[DFT (r2SCAN)] Au9Ag2Ca (No. 166): ⟨ε_2^inter⟩ (800–2500 nm) = 24
[DFT (r2SCAN)] AgAuSn4 (I-4m2): ⟨ε_2^inter⟩ (800–2500 nm) = 85
[DFT (r2SCAN)] V2Zr2C3 (No. 12): ⟨ε_2^inter⟩ (800–2500 nm) = 32
[DFT (r2SCAN)] ZrNi2Pt (P4/mmm): ⟨ε_2^inter⟩ (800–2500 nm) = 21
[DFT (r2SCAN)] AlCuAu2 (No. 8): ⟨ε_2^inter⟩ (800–2500 nm) = 25
[DFT (r2SCAN)] Al3PdLa (No. 119): ⟨ε_2^inter⟩ (800–2500 nm) = 28
[DFT (r2SCAN)] RhCoLaAs2 (No. 129): ⟨ε_2^inter⟩ (800–2500 nm) = 28
[DFT (r2SCAN)] Y5As4S (No. 87): ⟨ε_2^inter⟩ (800–2500 nm) = 0.55
[DFT (r2SCAN)] Ba2AuGe3 (Fmmm): ⟨ε_2^inter⟩ (800–2500 nm) = 21
[DFT (r2SCAN)] InAu3Pd3 (No. 166): ⟨ε_2^inter⟩ (800–2500 nm) = 44
[DFT (r2SCAN)] InPt4Rh4 (No. 139): ⟨ε_2^inter⟩ (800–2500 nm) = 67
[DFT (r2SCAN)] PdSrAs (No. 109): ⟨ε_2^inter⟩ (800–2500 nm) = 13